Simulation summary

Gd,Sc-codoped polar orthorhombic (Pca2_1) ZrO₂ with Gd on 6.25% and Sc on 6.25% of the cation sites and compensating vacancies on 3.12% of the O sites, σ = 0, Zr₂₈Gd₂Sc₂O₆₂ SQS (one configuration), monodomain, direction 1 = longest axis, direction 3 = +P defined from the fluorite structure
functional: r2SCAN+rVV10
remark: not checked against measurements; a more distorted form of the stress-free polar phase is lower
elastic stiffness C44: 72 GPa
elastic stiffness C55: 67 GPa
elastic stiffness C66: 97 GPa

polar orthorhombic (Pca21) Hf₀.₅Zr₀.₅O₂ with In on 3.12% of the cation sites and Ta on 3.12% of the cation sites, σ = 0, Hf₁₅Zr₁₅InTaO₆₄ SQS (one configuration), monodomain, direction 1 = longest axis, direction 3 = +P defined from the fluorite structure
functional: DFT-PBEsol
remark: not checked against measurements
elastic stiffness C44: 85 GPa
elastic stiffness C55: 86 GPa
elastic stiffness C66: 125 GPa